DFT results

PdSbAs (111) surface in P213, no. 198; r2SCAN meta-GGA; surface energy per unit area 0.98 J m⁻²
Nb2Ta13 (101) surface in P42/mnm, no. 136; r2SCAN meta-GGA; surface energy per unit area 2.67 J m⁻²
Ca2Ba2Sb2O in I4/mmm, no. 139; DD-r2SCANH with spin-orbit coupling; calculated band gap Eg 1.00 eV
TiSr2GeO6 in Fm-3m, no. 225; PBE0; calculated band gap Eg 5.23 eV
AuCuO2 in P21/c, no. 14, temperature: 600, bands: hse06, carriers: electrons, doping: 19; perturbation theory (r2SCAN+U); ε∞ used in AMSET 11.2
MoTa4In2Se10 in P-3m1, no. 164; rev-vdW-DF2; density 7.96 g/cc; E_compound − E_competing phases 67 meV atom⁻¹; total DOS at the Fermi energy 0.75 per eV per atom
Y2LaCaTe4 in P4/mmm, no. 123; r2SCAN+rVV10; shear modulus μ 30 GPa; Young's modulus of elasticity 76 GPa
AlGaMgO4 (120) surface in Imma, no. 74; r2SCAN meta-GGA; surface energy per unit area 1.48 J m⁻²
Co2MnTa in Fm-3m, no. 225; r2SCAN meta-GGA; shear modulus μ 102 GPa; Young's modulus of elasticity 262 GPa
AgCa2N in Cmcm, no. 63; r2SCAN meta-GGA; volume per atom 20.1 Å³ per atom
InMg2B2 in R-3m, no. 166; r2SCAN+rVV10; bulk modulus B 92 GPa
Al2GeTe in I-42d, no. 122; HSE06+D3; volume per atom 25.7 Å³ per atom
Ta5As4 in I4/m, no. 87; r2SCAN+rVV10; second-highest principal plasma energy divided by the highest 0.68; solar absorptance αs (flat surface) 47 %; T_vis (daylight, 10 nm thick film) 26 %; plasmonic figure of merit −ε′/ε″ at 633 nm 0.00; reflectance R at λ = 633 nm 51 %; difference in reflectivity between polarization directions at a wavelength of 633 nm 10 points
SnAu2CdS4 in P-1, no. 2, temperature: 300; HSE06 hybrid DFT; maximum directional lattice thermal conductivity κ_lat at T = 300 K (BTE with HSE06 force constants) 5.14 W/(m K); mean phonon thermal conductivity κph at 300 K for isotopically pure material (Boltzmann transport, HSE06) 3.25 W/(m K); HSE06-BTE ratio of four-phonon to total scattering for heat-conducting modes at T = 300 K 14.3 %; phonon MFP at 50% of cumulative κL at 300 K from the HSE06 Boltzmann transport equation 92.1 nm; BTE-calculated a-axis lattice thermal conductivity κL at T = 300 K at the HSE06 level 4.74 W/(m K); κ_lat along the b axis at 300 K from the phonon Boltzmann equation in HSE06 2.01 W/(m K)
Sc2Ba3Te6 in R-3c, no. 167, temperature: 300; Boltzmann equation in PET-MAD, on a structure that the potential relaxed and DFT didn't; average lattice thermal conductivity at 300 K from the Boltzmann transport equation with a machine-learned potential 0.94 W/(m K); phonon thermal conductivity in the direction of highest conductivity at 300 K from Boltzmann transport calculations with an ML potential 1.26 W/(m K); min. principal κL (300 K, BTE, MLIP) 0.78 W/(m K); lattice thermal conductivity anisotropy ratio κ_max/κ_min at 300 K (BTE, machine-learned potential) 1.62; isotopically pure mean κL at 300 K (MLIP, BTE) 0.94 W/(m K); mean relative phonon linewidth at 300 K (BTE, machine-learning potential) 2.62 %
CaMnB4 in P4/mmm; r2SCAN meta-GGA; shear modulus μ 114 GPa; Young's modulus of elasticity 273 GPa
BiRa2O4 in I4/mmm, no. 139; r2SCAN meta-GGA; magnetic moment per atom 0.00 Bohr magnetons per atom
Sr6GeN2Se in Pmn21, temperature: 300; r2SCAN meta-GGA; κL,c(300 K) from DFT (r2SCAN) + phonon BTE 1.37 W/(m K)
Ca2Na2N in P-3m1, no. 164; r2SCAN+rVV10; ΔHf -0.55 eV atom⁻¹
KAu3SnSi2Te6 in P312; r2SCAN+rVV10; volume per atom 30.6 Å³ per atom
B3 MgS; r2SCAN meta-GGA; density 2.06 g/cc; E_compound − E_competing phases 31 meV atom⁻¹; cohesion energy 3.98 eV atom⁻¹ [expt.: MgS (Fm-3m): cohesive energy 185 kcal/mol, or 4.01 eV per atom (298 K); MgS (cubic, Fm-3m): density 2.68 g/cm³ (theoretical density)]
MoO3 in Pmc21, no. 26; r2SCAN meta-GGA; bulk modulus B 32 GPa
CuPdO2 in I4122, temperature: 300; Boltzmann equation in the hybrid HSE06; mean ratio of phonon linewidth to phonon frequency at 300 K from the Boltzmann equation with HSE06 force constants 0.50 %; coherence fraction κC/κL at 300 K (HSE06, BTE) 0.28 %
Cu2GaAlSe4 in I-42m; r2SCAN meta-GGA; high-frequency dielectric constant ε∞ (r2SCAN) 8.23 [expt.: CuAl0.5Ga0.5Se2 (alloy, I-42d): electronic permittivity 6.48 (single crystal, in the basal plane, from reflectivity at 3000-4000 cm-1, infrared reflectivity)]